Computed values

Within r²SCAN molecular dynamics, the recoil ejection of Al from the surface of initially bare Al(110), then modified (added O: 8.9 per nm²) (kick along the outward normal to the Al atom, which has 2 Al-Al and 4 Al-O bonds to the surface and lies 0.49 Å below the highest atom, 0.90 nm² cell at 0 K, one trajectory after a recoil of 15.51 eV) is found to have a force pulling the Al back (at 5.2 fs) of 4.58 eV/Å, a force pulling the Al back (at 10.76 fs) of 3.07 eV/Å, a force pulling the Al back (at 15.73 fs) of 5.04 eV/Å, a force pulling the Al back (at 22.37 fs) of 3.52 eV/Å, a force pulling the Al back (at 29.88 fs) of 3.02 eV/Å and a force pulling the Al back (at 36.9 fs) of 2.60 eV/Å.
Within r²SCAN molecular dynamics, the recoil ejection of Al from the surface of initially bare NiAl(110), then modified (added Cl: 4.3 per nm²) (kick along the outward normal to the Al atom, which has 6 Al-Ni, 4 Al-Al and 1 Al-Cl bonds to the surface and lies 1.92 Å below the highest atom, 0.92 nm² cell at 0 K, one trajectory after a recoil of 9.264 eV) is found to have a force pulling the Al back (at 62.24 fs) of 0.89 eV/Å, a force pulling the Al back (at 75.4 fs) of 0.83 eV/Å, a force pulling the Al back (at 89.4 fs) of 0.72 eV/Å, a force pulling the Al back (at 104.1 fs) of 0.50 eV/Å, a force pulling the Al back (at 121.49 fs) of 0.36 eV/Å and a force pulling the Al back (at 141.69 fs) of 0.20 eV/Å.